DFT results

According to LDA, tantalum vanadium chromium carbide (TaVCrC) in P3̄m1 (under 12 GPa pressure) has a change in cell volume of -4.211 %. At the GGA-PBE level, titanium vanadium molybdenum nitride (TiVMoN₃) in P3m1 (under 3 GPa pressure) shows a change in cell volume of -0.954 %. According to GGA-PBEsol, titanium gold copper silicide (Ti₂AuCuSi₄) in P4̄m2 (under 15 GPa pressure) has a change in cell volume of -8.294 %. According to GGA-PBE, LaBiGa2O6 in P4/mmm (at 9 GPa) has a change in cell volume of -4.582 %. According to GGA-PBE, WC-type NbN in P-6m2 (at 2.5 GPa) has a change in cell volume of -0.779 %. At the GGA-PBEsol level, ordered Hf₀.₅Ti₀.₅N in P4/mmm (under 6 GPa pressure) shows a change in cell volume of -1.965 %. At the GGA-PBEsol level, CdCs₂S₂O₆ in R3̄m (under 3 GPa pressure) shows a change in cell volume of -6.794 %. At the GGA-PBEsol level, alpha-InCuSe₂ (under 1 GPa pressure) shows a change in cell volume of -1.489 %. According to PBE+D3(BJ), lead zirconium nitride (PbZrN₂) in P3m1 (under 6 GPa pressure) has a change in cell volume of -9.698 %. At the GGA-PBEsol level, TaSi₂CGe₂ in P3m1 (under 3 GPa pressure) (remark: doubtful: the cells may differ in a second way, such as a distortion that only some of them made, so their differences needn't come from the stated change) shows a change in cell volume of -2.772 %. At the PBE+D3(BJ) level, WMoN2Br2 in P-6m2 (at 20 GPa) shows a change in cell volume of -12.32 %. According to GGA-PBEsol, magnesium lanthanum bismuth oxide (MgLa₂BiO₆) in R3̄ (under 4 GPa pressure) has a change in cell volume of -3.537 %. At the GGA-PBEsol level, bismuth iron aluminum oxide (Bi₂FeAlO₆) in P4/mmm (under 1.5 GPa pressure) shows a change in cell volume of -0.749 %. At the PBE+D3(BJ) level, Ti2CS2 in I4/mmm (at 8 GPa) shows a change in cell volume of -12.24 %. According to GGA-PBEsol, PbAs2O6 in P-31m (at 2.5 GPa) has a change in cell volume of -2.035 %. According to r2SCAN+D3(BJ), ordered W₀.₅Mo₀.₅S₁.₇₅Se₀.₂₅ in P3m1 (under 1 GPa pressure) has a change in cell volume of -1.973 %.